DFT results

| formula | symmetry | system | functional | surface energy [J/m²] |
|---|---|---|---|---|
| Ag₈InAl₆MoF₃₂ | P1̄ | (221̄) surface | DFT (r2SCAN) | 0.5 |
| Y₂Ni₂Sn | Immm | (011) surface, no spin | DFT (r2SCAN) | 1.4 |
| Li₂In₄GaAlSb₄Te₄ | P4̄2m | (100) surface | r2SCAN+rVV10 | 0.7 |
| Mg₂CdTeSe₂ | Cmc2₁ | (110) surface | r2SCAN+rVV10 | 0.5 |
| ZrPt₂Cu | Pmmn | (100) surface | DFT (r2SCAN) | 1.7 |
| BaRh₂P₄ | I4/mmm | (110) surface | DFT (r2SCAN) | 0.7 |
| Nb₃GaSi₅ | P3₁21 | (101̄2) surface | DFT (r2SCAN) | 2.3 |
| Al₄Sn₃Ta₃S₂₀ | P1 | (011) surface | DFT (r2SCAN) | 0.1 |
| Ni₃Ga₂GeSi₃ | P3m1 | (101̄1) surface, no spin | DFT (r2SCAN) | 1.1 |
| Sr₃Al₁₀Si₂ | C2/m | (102̄) surface | DFT (r2SCAN) | 0.7 |
| C₅₁S | R3 | (101̄1) surface | DFT (r2SCAN) | 2.9 |
| zinc-blende CdSe | F-43m | (211) surface | r2SCAN+rVV10 | 0.6 |
| LiTaWO₆ | R3 | (022̄1) surface | DFT (r2SCAN) | 1.1 |
| C15 GdAl₂ | - | (111) surface | DFT (r2SCAN) | 1.3 |
| SrPb₂S₃ | C2/m | (131) surface | r2SCAN+rVV10 | 0.4 |
| Zr₄Mn₃Fe₃Co₂ | R3̄m | (011̄2) surface | DFT (r2SCAN) | 2.2 |